{"compound": "Tl₂Ba₂GeSe₅", "space_group": "No. 140", "method": "r2SCAN", "density [g/cm³]": 6.20, "energy above competing phases [meV/atom]": 67, "cohesive energy [eV/atom]": 3.66}
{"compound": "MgCoC", "space_group": "No. 10", "method": "r2SCAN", "density [g/cm³]": 3.54, "energy above competing phases [meV/atom]": 69, "cohesive energy [eV/atom]": 4.61, "states at Fermi level [per eV per atom]": 0.42}
{"compound": "RhVS4", "space_group": "C2221", "method": "r²SCAN+rVV10", "density [g/cm³]": 4.37, "energy above competing phases [meV/atom]": 83, "cohesive energy [eV/atom]": 4.60, "states at Fermi level [per eV per atom]": 0.07}
{"compound": "Zn2CoF6", "space_group": "C2", "method": "r²SCAN+U", "density [g/cm³]": 4.37, "energy above competing phases [meV/atom]": 53}
{"compound": "Sr3LaWN5", "space_group": "P21/m", "method": "r2SCAN", "density [g/cm³]": 5.70, "energy above competing phases [meV/atom]": 244, "cohesive energy [eV/atom]": 5.13}
{"compound": "B2O3", "space_group": "R-3c", "method": "r2SCAN", "density [g/cm³]": 2.27, "cohesive energy [eV/atom]": 6.69, "measured": "B2O3 (amorphous): density = 1.8 g/cm³ (ambient conditions); B2O3 (phase not stated): cohesive energy = 754.43 kcal/mol, or 6.5431 eV per atom (single crystal, atomization enthalpy at 298.15 K)"}
{"compound": "Mn₃Al₅", "space_group": "No. 139", "method": "r2SCAN", "density [g/cm³]": 4.42, "cohesive energy [eV/atom]": 3.74, "states at Fermi level [per eV per atom]": 0.285}
{"compound": "Co₃Ir", "space_group": "No. 194", "method": "r2SCAN", "density [g/cm³]": 13.00, "energy above competing phases [meV/atom]": 16, "cohesive energy [eV/atom]": 5.31, "states at Fermi level [per eV per atom]": 0.76}
{"compound": "Cu₂Ta₂Se₅", "space_group": "No. 164", "method": "r²SCAN+rVV10", "density [g/cm³]": 8.17, "energy above competing phases [meV/atom]": 93, "cohesive energy [eV/atom]": 4.90, "states at Fermi level [per eV per atom]": 0.52}
{"compound": "Ca₉La₂O₉", "space_group": "No. 139", "method": "r2SCAN", "density [g/cm³]": 4.06, "energy above competing phases [meV/atom]": 57, "cohesive energy [eV/atom]": 5.45, "states at Fermi level [per eV per atom]": 0.17}
{"compound": "cupric oxide (CuO)", "space_group": "No. 55", "method": "r²SCAN+U", "density [g/cm³]": 6.32, "energy above competing phases [meV/atom]": 28, "measured": "CuO (monoclinic, C2/c): density = 6.45 g/cm³ (293 K)"}
{"compound": "ScGaN₂", "space_group": "No. 156", "method": "r2SCAN", "density [g/cm³]": 5.06, "cohesive energy [eV/atom]": 5.34}
{"compound": "Pd₂O(SO₄)", "space_group": "No. 64", "method": "r²SCAN+rVV10", "density [g/cm³]": 4.67, "energy above competing phases [meV/atom]": 75, "cohesive energy [eV/atom]": 4.18}
{"compound": "ZrNb2O7", "space_group": "Cm", "method": "r²SCAN+rVV10", "density [g/cm³]": 4.57, "energy above competing phases [meV/atom]": 64, "cohesive energy [eV/atom]": 7.08}
{"compound": "Mg3Nb15Sn2", "space_group": "P-4m2", "method": "r2SCAN", "density [g/cm³]": 7.66, "energy above competing phases [meV/atom]": 156, "cohesive energy [eV/atom]": 5.34, "states at Fermi level [per eV per atom]": 1.22}
{"compound": "Bi2GeS5", "space_group": "Pbca", "method": "r²SCAN+rVV10", "density [g/cm³]": 5.56, "energy above competing phases [meV/atom]": 41, "cohesive energy [eV/atom]": 3.46}
{"compound": "Fe₂Co₂Ge", "space_group": "No. 166", "method": "r2SCAN", "density [g/cm³]": 8.63, "energy above competing phases [meV/atom]": 54, "cohesive energy [eV/atom]": 4.66, "states at Fermi level [per eV per atom]": 0.44}
{"compound": "AlNbIrTe₅", "space_group": "No. 1", "method": "r²SCAN+rVV10", "density [g/cm³]": 6.89, "energy above competing phases [meV/atom]": 76, "cohesive energy [eV/atom]": 4.26, "states at Fermi level [per eV per atom]": 0.09}
{"compound": "SrAgNbO₄", "space_group": "No. 63", "method": "r2SCAN", "density [g/cm³]": 5.09, "energy above competing phases [meV/atom]": 91, "cohesive energy [eV/atom]": 5.66}
{"compound": "RhZn3As3", "space_group": "R-3", "method": "r²SCAN+rVV10", "density [g/cm³]": 7.52, "energy above competing phases [meV/atom]": 327, "cohesive energy [eV/atom]": 2.89, "states at Fermi level [per eV per atom]": 0.38}
{"compound": "NiPtS₂", "space_group": "No. 1", "method": "r²SCAN+rVV10", "density [g/cm³]": 8.40, "energy above competing phases [meV/atom]": 30, "cohesive energy [eV/atom]": 4.78}
{"compound": "Sr₂LaGaS₅", "space_group": "No. 2", "method": "r2SCAN", "density [g/cm³]": 3.90, "energy above competing phases [meV/atom]": 80, "cohesive energy [eV/atom]": 4.77}
{"compound": "Zr₂IrSn", "space_group": "No. 2", "method": "r2SCAN", "density [g/cm³]": 9.73, "energy above competing phases [meV/atom]": 21, "cohesive energy [eV/atom]": 6.23, "states at Fermi level [per eV per atom]": 0.48}
{"compound": "TiO2", "space_group": "Pn-3m", "method": "r2SCAN", "density [g/cm³]": 3.55, "energy above competing phases [meV/atom]": 222, "cohesive energy [eV/atom]": 6.56, "measured": "TiO2 (tetragonal): cohesive energy = 1905 kJ/mol (atomization energy at 0 K); TiO2 (α): density = 4.14 g/cm³"}